With a mean-field microkinetic model on rev-vdW-DF2 (worse than guessing on published processes), we obtain for plasma-free ALD of Ru on Ru(0001) with Ru(CH2=CHCH=CH2)(C6H5C2H5) pulsed first, O2 second and H2 third (doses: 10 Pa for 2 s then 100 Pa for 10 s then 100 Pa for 10 s, with 5 s purges, PhEt: ethylbenzene) (remark: this model missed its lab check; the precursor already loosens a ligand as it lands; the model has no sink for the precursor's carbon, so any that stays limits growth; no sign that the precursor is stable; rests on which adsorbates are assumed to crowd each other; the precursor may go on decomposing, so the real window may end far lower; the film may be impure) a maximum ALD window temperature in a 50–400 °C scan of 400 °C. Calculations on Rh thermal ALD on Rh(111) (precursor: Rh(C5H4Et)(CO)2, reactant: O2) (doses: 10 Pa for 2 s then 100 Pa for 10 s, with 5 s purges) with a mean-field microkinetic model on optB88-vdW//rev-vdW-DF2 (worse than guessing on published processes) (remark: this model missed its lab check; the model has no sink for the precursor's carbon, so any that stays limits growth; no sign that the precursor is stable) yield a maximum ALD window temperature in a 50–400 °C scan of 325 °C. Calculations on iridium thermal ALD on Ir(111), metal precursor IrH(CO)4, co-reactant 1,3-C6H8 (1,3-cyclohexadiene) (doses: 10 Pa for 2 s then 100 Pa for 10 s, with 5 s purges, chd: 1,3-cyclohexadiene) with a mean-field microkinetic model on r2SCAN+rVV10//rev-vdW-DF2 (worse than guessing on published processes) (remark: this model missed its lab check; the model has no sink for the precursor's carbon, so any that stays limits growth; no sign that the precursor is stable) yield a maximum ALD window temperature in a 50–400 °C scan of 100 °C.